Simulation summary

[harmonic transition-state theory on RPBE//rev-vdW-DF2] CH3CO* + O* → CH2CO* + OH* on Ru(10-15): log10 of the forward rate constant in s⁻¹ (200 °C, per site at unit coverages) = -2.5, log10 of the forward rate constant in s⁻¹ (300 °C, per site at unit coverages) = 0.0, log10 of the forward rate constant in s⁻¹ (400 °C, per site at unit coverages) = 1.9, log10 of the backward rate constant in s⁻¹ (300 °C, per site at unit coverages) = 3.4
[harmonic transition-state theory on r²SCAN+rVV10//rev-vdW-DF2] elementary step CH3C(CH)O* → CH3C(C)O* + H* on the Si-terminated (011) surface of MnP-type RhSi (axes b < a < c) (remark: the same calculation in rev-vdW-DF2 missed its lab check on barriers): log10 of the forward rate constant in s⁻¹ (200 °C) = -0.8, log10 of the forward rate constant in s⁻¹ (300 °C) = 1.7, log10 of the forward rate constant in s⁻¹ (400 °C) = 3.4, log10 of the backward rate constant in s⁻¹ (300 °C, per site at unit coverages) = 7.8
[harmonic transition-state theory on optB88-vdW//rev-vdW-DF2] the reaction Al(CH3)BrCl* → Al(CH3)Br* + Cl* on Al-terminated γ-TiAl(110) (remark: the same calculation in rev-vdW-DF2 missed its lab check on barriers): log10 of the forward rate constant in s⁻¹ (200 °C) = 10.5, log10 of the forward rate constant in s⁻¹ (300 °C) = 10.9, log10 of the forward rate constant in s⁻¹ (400 °C) = 11.2, log10 of the backward rate constant in s⁻¹ (300 °C, per site at unit coverages) = 12.2, log10 of the reaction probability per collision from the gas (300 °C) = 0.0
[harmonic transition-state theory on RPBE//rev-vdW-DF2] reaction AlCl* → Al* + Cl* on the Al/Ni-terminated NiAl(110) surface (remark: the saddle has no imaginary mode on a rigid slab): log10 of the forward rate constant in s⁻¹ (200 °C) = -3.2, log10 of the forward rate constant in s⁻¹ (300 °C) = -0.5, log10 of the forward rate constant in s⁻¹ (400 °C) = 1.4, log10 of the backward rate constant in s⁻¹ (300 °C, per site at unit coverages) = 12.1, log10 of the reaction probability per collision from the gas (300 °C) = -0.1